Crystal & Symmetry & Case & Functional & Result \\
\hline
CsCl-type PdLi & Pm$\bar{3}$m & +2% biaxial strain in the (001) plane, other dimensions held & PET-OMAD-S (machine-learned potential) & lowest zone-center optical phonon frequency (negative if imaginary) 363.9 cm⁻¹ \\
KNiV$_3$O$_9$ & R3 & - & PBE+U & enthalpy of formation -2.2 eV per atom \\
Hg$_2$ZnS$_2$Se & P3m1 & on the lattice of Cd2ZnS2Se & PET-OMAD-S (machine-learned potential) & incompressibility 62 GPa \\
PbGePBr & Pmn2$_1$ & +2% biaxial strain in the (010) plane, other dimensions held & rev-vdW-DF2 & calculated E$_g$ 0.7 eV \\